First-principles data

Task: estimate the r²SCAN result for marcasite RuP2.
Answer: bulk modulus B 200 GPa

Task: estimate the r2SCAN+rVV10 result for Sb2SeS2 [R3m].
Answer: bulk modulus B 37 GPa

Q: What does r²SCAN give for Ti4Rh3 [R-3]?
A: The bulk modulus B is 190 GPa.

Task: estimate the r²SCAN result for MgPtO3 [R3c].
Answer: bulk modulus B 201 GPa

Task: estimate the r²SCAN result for Mg2IrSn [P63/mmc].
Answer: bulk modulus B 103 GPa

Q: What does GGA-PBEsol give for Be2Ge5N8 [P21/m]?
A: The bulk modulus B is 159 GPa.

Q: What does r²SCAN give for V3P5 [Cm]?
A: The bulk modulus B is 161 GPa.

Task: estimate the r2SCAN+rVV10 result for ordered Hg0.5Zn0.5Te [Ibam].
Answer: bulk modulus B 25 GPa